First-principles data

* bare Co(0001), tetrakis(dimethylamido)hafnium adsorbed on a full inhibitor layer of (dimethylamino)trimethylsilane (bound by SiMe3(NMe2) → SiC5H14N* + ½ H2; 2.0 per nm²), 1.47 nm² cell: r2SCAN+rVV10 (remark: not checked against measurements) molecular adsorption energy (negative if bound) -0.88 eV
* non-crystalline SiO2 with 4.1 surface OH groups per square nanometer, tetraisopropoxohafnium adsorbed on a full inhibitor layer of bis(dimethylamino)dimethylsilane (bound by SiMe2(NMe2)2 + H* → SiC4H12N* + C2H7N; 2.1 per nm²), less one molecule per cell,, 1.45 nm² periodic slab model: HSE06-D3(BJ)//r2SCAN+rVV10 (remark: not checked against measurements; crowded by its periodic images; one patch of a glass that a learned potential made; the reference layer relaxed to a lower form; the slab has a lower form) molecular adsorption energy (negative if bound) -1.31 eV
* non-crystalline HfO2 with 6.7 surface OH groups per square nanometer, benzotriazole adsorbed, 1.19 nm² periodic slab model: optB88-vdW//r2SCAN+rVV10 (remark: not checked against measurements; one patch of a glass that a learned potential made) molecular adsorption energy (negative if bound) -1.62 eV
* non-crystalline TiO2 with 4.1 surface OH groups per square nanometer, TiCl4 adsorbed on a full inhibitor layer of acetic acid (bound by AcOH + OH* → C2H3O2* + H2O; 4.1 per nm²), less one molecule per cell,, 1.46 nm² periodic slab model: ωB97M-V//r2SCAN+rVV10 (remark: not checked against measurements; one patch of a glass that a learned potential made) molecular adsorption energy (negative if bound) -0.83 eV
* clean copper (111) surface, RuO4 adsorbed on a full inhibitor layer of 1,3-dimethylimidazol-2-ylidene (bound by IMe → C5H7N2* + ½ H2; 3.4 per nm²), 1.48 nm² periodic slab model: optB88-vdW//r2SCAN+rVV10 (remark: not checked against measurements; the inhibitors move aside, over an unknown barrier) molecular adsorption energy (negative if bound) -2.62 eV
* clean ruthenium (0001) surface, (benzene)(1,3-cyclohexadiene)ruthenium adsorbed on a full inhibitor layer of aniline (bound by aniline → C6H6N* + ½ H2; 1.9 per nm²), less one molecule per cell,, 1.57 nm² periodic slab model: optB88-vdW//r2SCAN+rVV10 (remark: not checked against measurements) molecular adsorption energy (negative if bound) -2.32 eV
* model native oxide of Mo: a-MoO3, 4.1 OH nm⁻², MoOF4 adsorbed, 1.46 nm² periodic slab model: rev-vdW-DF2//r2SCAN+rVV10 (remark: not checked against measurements; one patch of a glass that a learned potential made) molecular adsorption energy (negative if bound) -0.84 eV
* non-crystalline Al2O3 with 7.2 surface OH groups per square nanometer, MoCl5 adsorbed on a full inhibitor layer of 1-octanethiol (bound by OctSH + OH* → C8H17S* + H2O; 4.5 per nm²), less one molecule per cell,, 1.11 nm² periodic slab model: optB88-vdW//r2SCAN+rVV10 (remark: not checked against measurements; includes a rearrangement of the surface; one patch of a glass that a learned potential made; the slab has a lower form) molecular adsorption energy (negative if bound) -1.32 eV
* a-Si3N4 surface bearing 4.3 NH2 groups and 4.3 NH groups per nm², tetrakis(dimethylamido)hafnium adsorbed on a full inhibitor layer of CF3COOH (bound by CF3COOH + NH2* → C2O2F3* + NH3; 3.4 per nm²), less one molecule per cell,, 1.16 nm² periodic slab model: optB88-vdW//r2SCAN+rVV10 (remark: not checked against measurements; one patch of a glass that a learned potential made; the slab has a lower form) molecular adsorption energy (negative if bound) -1.05 eV
* non-crystalline Ta2O5 with 4.7 surface OH groups per square nanometer, methoxo(methyl)bis(methylcyclopentadienyl)hafnium adsorbed, 1.27 nm² periodic slab model: rev-vdW-DF2//r2SCAN+rVV10 (remark: not checked against measurements; one patch of a glass that a learned potential made; the adsorbed molecule has a nearly broken bond; the slab has a lower form) molecular adsorption energy (negative if bound) -1.66 eV
* clean tungsten (110) surface, HfI4 adsorbed on a full inhibitor layer of 3-hexyne (bound by hexyne → C6H9* + ½ H2; 3.4 per nm²), less one molecule per cell,, 1.48 nm² periodic slab model: r2SCAN+rVV10 (remark: not checked against measurements) molecular adsorption energy (negative if bound) -0.88 eV
* bare (100)-oriented Si0.5Ge0.5 surface reconstructed into a p(2×2) pattern of tilted dimers, B2H6 adsorbed, 1.22 nm² periodic slab model: rev-vdW-DF2//r2SCAN+rVV10 (remark: not checked against measurements; one random arrangement of the alloy) molecular adsorption energy (negative if bound) -0.35 eV
* bare TiN(100) surface, MoCl5 adsorbed on a full inhibitor layer of hexanethiol (bound by HexSH → C6H13S* + ½ H2; 5.6 per nm²), less one molecule per cell,, 1.78 nm² periodic slab model: r2SCAN+rVV10 (remark: not checked against measurements; the adsorbed precursor is ionized, so this holds only at about one per cell) molecular adsorption energy (negative if bound) -1.23 eV
* clean molybdenum (110) surface, bis(tert-butylimido)bis(dimethylamido)molybdenum adsorbed on a full inhibitor layer of trimethoxy(propyl)silane (bound by Si(nPr)(OMe)3 → SiC5H13O2* + CH2O* + ½ H2; 2.0 per nm²), 1.54 nm² periodic slab model: rev-vdW-DF2//r2SCAN+rVV10 (remark: not checked against measurements) molecular adsorption energy (negative if bound) -0.77 eV
* (0001) facet of hexagonal La2O3 bearing 10.0 hydroxyl (OH) groups per square nanometer, HfCl4 adsorbed, 1.20 nm² periodic slab model: HSE06-D3(BJ)//r2SCAN+rVV10 (remark: not checked against measurements; includes a rearrangement of the surface; the slab has a lower form; the surface has many forms, and lower ones may exist) molecular adsorption energy (negative if bound) -4.25 eV
* clean platinum (111) surface, MoOCl4 adsorbed, 1.07 nm² periodic slab model: r2SCAN+rVV10 (remark: its electronic state is in doubt) molecular adsorption energy (negative if bound) -2.57 eV
* Cu2O(100) with 5.6 bridging OH per nm² (a model of copper's native oxide), tetrakis(dimethylamido)hafnium adsorbed on a full inhibitor layer of aniline (bound by aniline + OH* → C6H6N* + H2O; 4.2 per nm²), less one molecule per cell,, 1.43 nm² cell: r2SCAN+rVV10 (remark: not checked against measurements) molecular adsorption energy (negative if bound) -0.92 eV